Formula & Space group & Case & Theory & Remark & Result \\
\hline
bare Mo(110) & - & C atom (in C6H18N3Ti; bonded to 3 H and N; C-N 1.46 Å; one of 5 alike) of the adsorbed product of the step Ti(NMe2)4 → Ti(NMe2)3* + NMe2*, coverage 0.89 per nm² & r²SCAN ΔSCF on r²SCAN+rVV10 geometries & not checked against measurements; the product may have lower forms & C 1s BE shift vs. C bonded to 3 H and N in Ti(NMe2)4(g) (adsorbate-free surface WF added) -0.56 eV; initial-state part of the C 1s shift (relative to C bonded to 3 H and N in gaseous Ti(NMe2)4, after adding the adsorbate-free surface's work function) 1.68 eV; final-state (screening) part of the C 1s shift (relative to C bonded to 3 H and N in gaseous Ti(NMe2)4, after adding the adsorbate-free surface's work function) -2.24 eV \\
(2×2)-O/Ru(0001) (0.25 ML, hcp hollow) & - & C atom (in C8H13Pt; bonded to 3 H and C) of the adsorbed product of the step Pt(MeCp)Me3 → Pt(MeCp)Me2* + Me*, coverage 0.99 per nm² & r²SCAN ΔSCF on r²SCAN+rVV10 geometries & not checked against measurements; the product may have lower forms; the hole is probably overscreened in this small cell; a charge-transfer final state, so the main line may lie higher & core-level C 1s binding-energy shift (relative to C bonded to 3 H and C in gaseous Pt(MeCp)Me3, after adding the adsorbate-free surface's work function) 0.09 eV; final-state (screening) part of the C 1s shift (relative to C bonded to 3 H and C in gaseous Pt(MeCp)Me3, after adding the adsorbate-free surface's work function) -1.39 eV \\
OH-terminated α-cristobalite SiO$_2$(101) bearing 4.9 single Si–OH groups per square nanometer & - & C atom (in C4H11OSi; bonded to 3 H and Si; one of 2 alike) of the adsorbed product of the step O-H* + SiMe3(OEt) → O-SiMe2(OEt)* + CH4, coverage 0.61 per nm² & r²SCAN ΔSCF on r²SCAN+rVV10 geometries & not checked against measurements; the product may have lower forms & core-level C 1s binding-energy shift (relative to C bonded to 3 H and Si in gaseous SiMe3(OEt)) 0.32 eV; initial-state part of the C 1s shift (relative to C bonded to 3 H and Si in gaseous SiMe3(OEt)) 0.84 eV; final-state (screening) part of the C 1s shift (relative to C bonded to 3 H and Si in gaseous SiMe3(OEt)) -0.52 eV \\
amorphous Al$_2$O$_3$ surface at a coverage of 7.2 OH per nm² & - & C atom (bonded to 3 H and Si) of intact adsorbed SiMeCl3, coverage 0.90 per nm² & PBEsol ΔSCF on r²SCAN+rVV10 geometries & not checked against measurements; one small patch, and a learned potential made the glass; the surface is metastable, as it has a lower form; at best metastable, as a reacted form is lower; a bond of the surface opens & core-level C 1s binding-energy shift (relative to C bonded to 3 H and Si in gaseous SiMeCl3) -1.81 eV \\
hydroxylated monoclinic HfO2(-111), with 2.3 terminal OH and 2.3 bridging OH per nm² & - & C atom (in C9H17HfN2O3; bonded to 3 H and N; one of 3 alike) of the adsorbed product of the step O-Hf(C5H5)(NMe2)2* + O3 → O-Hf(C5H5)(NMe2)(NMeCH2-OOOH)* (earlier: HfCp(NMe2)3 binds at O-H and loses NMe2 as HNMe2), coverage 0.76 per nm² & r²SCAN ΔSCF on r²SCAN+rVV10 geometries & not checked against measurements; the product may have lower forms & C 1s core-level shift (CLS) from the C site with 3 H and one N as bonded neighbors in gas-phase Hf(C5H5)(NMe2)3 -0.51 eV; initial-state contribution to ΔE$_B$(C 1s), referenced to the C site with one N and 3 H neighbors in Hf(C5H5)(NMe2)3(g) 0.60 eV; final-state term of ΔE$_B$(C 1s) relative to C bonded to 3 H and N in gaseous Hf(C5H5)(NMe2)3 -1.11 eV \\
bare C54-phase TiSi$_2$(001) & - & C atom (bonded to 3 H and C, and to Ti of the surface; one of 2 alike) of intact adsorbed GaEt3, coverage 0.64 per nm² & PBEsol ΔSCF on r²SCAN+rVV10 geometries & not checked against measurements; the thin slab distorts; the surface is metastable, as it has a lower form; at best metastable, as a reacted form is lower & shift in carbon 1s binding energy from that of C bonded to 3 H and C in triethylgallium (TEG) vapor, once the pre-adsorption surface work function is added -1.55 eV \\
Si(100)-(2×1), with one OH and one H on each dimer, and every OH on the same side of the row & - & C atom (in C3H6O2; bonded to 2 H and 2 C) of reacted EtCOOH (inserted into a surface Si-Si bond), coverage 0.85 per nm² & r²SCAN ΔSCF on r²SCAN+rVV10 geometries & not checked against measurements; other products may be lower & core-level C 1s binding-energy shift (relative to C bonded to 2 H and 2 C in gaseous EtCOOH) -1.94 eV; initial-state part of the C 1s shift (relative to C bonded to 2 H and 2 C in gaseous EtCOOH) -0.20 eV; final-state (screening) part of the C 1s shift (relative to C bonded to 2 H and 2 C in gaseous EtCOOH) -1.74 eV \\
bare non-crystalline InGaZnO$_4$ & - & C atom (bonded to 3 H and Ga; C-Ga 1.95 Å) of intact adsorbed GaMe3, coverage 0.86 per nm² & PBEsol ΔSCF on r²SCAN+rVV10 geometries & not checked against measurements; one small patch, and a learned potential made the glass; at best metastable, as a reacted form is lower & shift in carbon 1s binding energy from that of carbon bonded to 3 H and Ga in trimethylgallium vapour -0.52 eV \\
Ir(111)-(2×2) with 0.25 ML of O in fcc sites & - & C atom (bonded to 3 H and Si; C-Si 1.86 Å; one of 3 alike) of intact adsorbed SiMe4, coverage 0.98 per nm² & RPBE ΔSCF on r²SCAN+rVV10 geometries & not checked against measurements; the hole is probably overscreened in this small cell & core-level C 1s binding-energy shift (relative to C bonded to 3 H and Si in gaseous SiMe4, after adding the adsorbate-free surface's work function) -0.56 eV \\
bare ($\bar{1}$11) surface of monoclinic ZrO$_2$ & - & C atom (bonded to 3 H and C) of intact adsorbed acetic acid, coverage 0.75 per nm² & HSE06 ΔSCF on r²SCAN+rVV10 geometries & not checked against measurements; at best metastable, as a reacted form is lower & C 1s core-level shift with respect to C bound to 3 H and another C in gaseous AcOH -1.34 eV \\
Rh(111) (clean surface) & - & C atom (bonded to H, 2 C and Co; one of 5 alike) of intact adsorbed CoCp(CO)2, coverage 1.01 per nm² & r²SCAN ΔSCF on r²SCAN+rVV10 geometries & not checked against measurements; at best metastable, as a reacted form is lower & core-level C 1s binding-energy shift (relative to C bonded to H, 2 C and Co in gaseous CoCp(CO)2, after adding the adsorbate-free surface's work function) -1.73 eV; initial-state part of the C 1s shift (relative to C bonded to H, 2 C and Co in gaseous CoCp(CO)2, after adding the adsorbate-free surface's work function) 0.81 eV; final-state (screening) part of the C 1s shift (relative to C bonded to H, 2 C and Co in gaseous CoCp(CO)2, after adding the adsorbate-free surface's work function) -2.54 eV \\
clean TiN(100) surface & - & C atom (bonded to O and Ru, and to Ti of the surface; one of 2 alike) of intact adsorbed tricarbonyl(2,3-dimethylbutadiene)ruthenium, coverage 0.86 per nm² & PBEsol ΔSCF on r²SCAN+rVV10 geometries & not checked against measurements & shift in carbon 1s binding energy, after adding the work function of the surface without adsorbates, from that of carbon bonded to oxygen and ruthenium in Ru(dmbd)(CO)$_3$ vapor -4.48 eV \\
C & Fd$\bar{3}$m & titanium at a substitutional site, charge 0, atom: C with 4 C at 1.53 to 1.58 Å and 1 Ti at 2.54 Å, 2.5 Å from the defect & HSE06 ΔSCF on r²SCAN geometries & such values missed their lab check & C 1s XPS chemical shift relative to the defect-free host 0.53 eV \\